Compound	Case	Theory	Remark	Result
the aqueous cleavage of the Si-N bond of Si(NHSiH3)(NH2)2-NHSiH3 (a cluster model of silicon nitride) by H2F3⁻	3 further explicit waters, etchant at 1 mol/L, associative path	LC-ωPBE-D3(BJ)/SMD//B3LYP-D4	this method missed its lab check; in ωB97M-V/SMD it lies below a neighboring minimum, so is no barrier from that side	Gibbs free energy of the fourth transition state (H transfer) relative to the separated reactants at 25 °C -38.3 kJ/mol
F⁻-assisted H2O2 oxidation of the Si–H bond in SiF3-H in water	3 more explicit waters, c(etchant) = 1 mol/L, etchant preassembled, oxidation in multiple steps	ωB97M-V/C-PCM//B3LYP-D4	this method missed its lab check	Gibbs energy of TS4 with respect to the separated reactants at 25 °C, step with Si-F bond formation and H transfer 19.2 kJ/mol; free energy ΔG of the fourth reaction intermediate referenced to infinitely separated reactants (adduct, 25 °C) 15.1 kJ/mol; Gibbs energy of the fifth transition state relative to the separated reactants (H-O forms, Si-H breaks and O-O breaks, 25 °C) 39.2 kJ/mol; Gibbs free energy of the product complex relative to the separated reactants at 25 °C -486.6 kJ/mol
wet-etch step in which H3PO4 in water breaks the Si-N bond of the SiCN cluster model SiF3-N(CH3)2	associative pathway, 3 additional explicit waters, etchant concentration 1 mol/L	ωB97M-V/SMD//B3LYP-D4	this method missed its lab check; no saddle was found, so a constrained structure stands in for it	ΔG‡ of TS4 (Si–N bond scission) measured from the separated reactants at 25 °C 2.2 kJ/mol
the aqueous cleavage of the Si-Ge bond of SiF3-Ge(SiH3)3 (a cluster model of SiGe) by F⁻	3 further explicit waters, etchant at 1 mol/L, associative path	ωB97M-V/C-PCM//B3LYP-D4	this method missed its lab check; in ωB97M-V/SMD it lies below a neighboring minimum, so is no barrier from that side	Gibbs free energy of the fourth transition state (H transfer) relative to the separated reactants at 25 °C -19.6 kJ/mol
H3PO4-assisted hydrolysis of the Si–O bond in SiF3-OAl(OH)2(H2O) (aluminum silicate cluster model) in aqueous solution	associative pathway, 3 additional explicit waters, etchant concentration 1 mol/L	ωB97M-V/SMD//B3LYP-D4	this method missed its lab check; includes the metal's uptake of water; the metal may hold too few waters; forms with a further bridge, which can be much lower, were left out	ΔG‡ of TS4 (Si–O bond scission) measured from the separated reactants at 25 °C 9.1 kJ/mol; Gibbs free energy of the product complex relative to the separated reactants at 25 °C -34.8 kJ/mol
wet-etch step in which HF in water breaks the Si-O bond of the SiO2 cluster model Si(OH)2F-OSi(OH)3	1 additional explicit water molecule(s), etchant 1 mol/L, associative pathway	LC-ωPBE-D3(BJ)/SMD//B3LYP-D4	this method missed its lab check	ΔG‡ of TS4 (Si–O bond scission) measured from the separated reactants at 25 °C 39.6 kJ/mol; Gibbs free energy of the product complex relative to the separated reactants at 25 °C 17.4 kJ/mol
aqueous-phase scission of the Si-N linkage of the cluster Si(NH2)3-N(SiH3)2 (model for Si3N4) by H2O2, keeping the O-O bond of H2O2 unbroken	associative pathway, 3 additional explicit waters, etchant concentration 1 mol/L	ωB97M-V/C-PCM//B3LYP-D4	this method missed its lab check; no saddle was found, so a constrained structure stands in for it	ΔG‡ of TS4 (Si–N bond scission) measured from the separated reactants at 25 °C 69.3 kJ/mol
breaking of the Si–O bond by aqueous H3PO4 plus H3O⁺ in a Si(NH2)2(OH)-OSiH3 cluster representing silicon oxynitride	3 more waters included explicitly, 1 mol dm⁻³ etchant with its components already associated, proceeds associatively	ωB97M-V/SMD//B3LYP-D4	this method missed its lab check; in ωB97M-V/SMD it lies below a neighboring minimum, so is no barrier from that side	Gibbs free energy of the fourth transition state (H transfer) relative to the separated reactants at 25 °C -24.1 kJ/mol; ΔG(TS6) vs. separated reactants, H transfer, T = 25 °C -76.2 kJ/mol; Gibbs free energy of TS7 relative to the free reactants at 25 °C (H transfer) -59.9 kJ/mol
Si-O bond-breaking step in wet etching of SiO2 (modeled by the Si(OH)2F-OSiH3 cluster) by liquid water	microsolvated by 4 additional waters, in pure water, associative channel	ωB97M-V/SMD//B3LYP-D4	this method missed its lab check	ΔG‡ of TS4 (Si–O bond scission) measured from the separated reactants at 25 °C 52.7 kJ/mol; Gibbs free energy of the product complex relative to the separated reactants at 25 °C 26.9 kJ/mol
the aqueous cleavage of the Si-N bond of Si(NHSiH3)2(NH2)-NHSiH3 (a cluster model of silicon nitride) by F⁻ with NH4⁺	3 further explicit waters, etchant at 1 mol/L, its parts already together, associative path	ωB97M-V/SMD//B3LYP-D4	this method missed its lab check	ΔG‡ of TS4 (Si–N bond scission) measured from the separated reactants at 25 °C 25.8 kJ/mol; Gibbs free energy of the product complex relative to the separated reactants at 25 °C -39.4 kJ/mol
cleavage of the Ti–N bond in Ti(OH)3-NHTi(OH)3 by HO2⁻ in aqueous solution, the O-O bond of the attacking HO2⁻ staying whole, Ti(OH)3-NHTi(OH)3 modelling oxidized Ti nitride surfaces	explicit solvation by 3 further H2O, 1 mol dm⁻³ etchant, mechanism in which the metal first coordinates the new ligand	LC-ωPBE-D3(BJ)/SMD//B3LYP-D4	this method missed its lab check; includes the metal's uptake of water; the metal may hold too few waters; forms with a further bridge, which can be much lower, were left out	ΔG‡ of TS4 (Ti–N bond scission) measured from the separated reactants at 25 °C -68.8 kJ/mol; Gibbs free energy of the product complex relative to the separated reactants at 25 °C -149.7 kJ/mol
silicon nitride wet-etch step in which water, aided by H3PO4, cleaves the Si-N bond of the model cluster SiF3-NHSi(OH)3 in aqueous solution	associative pathway, 3 additional explicit waters, etchant concentration 1 mol/L	LC-ωPBE-D3(BJ)/SMD//B3LYP-D4	this method missed its lab check; in ωB97M-V/SMD it lies below a neighboring minimum, so is no barrier from that side	Gibbs free energy of the fourth transition state (H transfer) relative to the separated reactants at 25 °C -33.8 kJ/mol; ΔG(TS5) vs. separated reactants (2 H transfers, 25 °C) 14.5 kJ/mol
the aqueous cleavage of the Si-N bond of SiF3-N(CH3)2 (a cluster model of SiCN) by water (helped by H3PO4)	3 further explicit waters, etchant at 1 mol/L, associative path	ωB97M-V/SMD//B3LYP-D4	this method missed its lab check; no saddle was found, so a constrained structure stands in for it	ΔG‡ of TS4 (Si–N bond scission) measured from the separated reactants at 25 °C -6.3 kJ/mol
the aqueous cleavage of the Ge-N bond of GeF3-NH2 (a cluster model of the oxidised surface of a nitride of Ge) by water	3 further explicit waters, in pure water, associative path	r2SCAN-D4/SMD//B3LYP-D4	this method missed its lab check	relative Gibbs energy of TS4 (Ge-O bond forming, 25 °C, separated reactants = 0) -53.8 kJ/mol; free energy ΔG of the fourth reaction intermediate referenced to infinitely separated reactants (adduct, 25 °C) -92.7 kJ/mol; relative Gibbs free energy of TS5 vs. separated reactants (Ge–N cleavage with H transfer, 25 °C) -16.6 kJ/mol; Gibbs free energy of the product complex relative to the separated reactants at 25 °C -96.8 kJ/mol
SiF3–OSi(OH)3 + H3O⁺(aq) (Si–O acid hydrolysis, SiO2 cluster model)	associative pathway, 4 additional explicit waters, etchant concentration 1 mol/L	LC-ωPBE-D3(BJ)/SMD//B3LYP-D4	this method missed its lab check; probably too high, as the hydronium must stay beside the bond	ΔG‡ of TS4 (Si–O bond scission) measured from the separated reactants at 25 °C 50.7 kJ/mol; Gibbs free energy of the product complex relative to the separated reactants at 25 °C 38.1 kJ/mol
the aqueous cleavage of the Si-N bond of SiF3-NHSiH3 (a cluster model of silicon nitride) by water (helped by H2SO4)	3 further explicit waters, etchant at 1 mol/L, its parts already together, associative path	ωB97M-V/C-PCM//B3LYP-D4	this method missed its lab check	ΔG(TS4) vs. separated reactants (Si-O breaks, H transfer, 25 °C) 10.9 kJ/mol; free energy ΔG of the fourth reaction intermediate referenced to infinitely separated reactants (adduct, 25 °C) -11.3 kJ/mol